DFT results

TASK predicts that a V_O–H pair near the monoclinic HfO2(001)/amorphous SiO2 heterointerface (0.7 Å from interface 1, on the monoclinic HfO2 side) (remark: one site in one model; a metastable level in HSE06; the passivant doesn't stay bonded at the defect; a nearby site is lower; a lower state of another sort isn't counted; its depth differs with its charge; the same calculation in HSE06 missed its lab check) has a transition level above valence band of monoclinic HfO2 (+2/+1) of 0.40 eV.